First-principles data

formula & space group & system & functional & calculated smallest direct gap [eV] \\
\hline
ScZnInO$_4$ & R3m & -2.4% uniaxial strain along [11-20] & PBE0 & 4.181 \\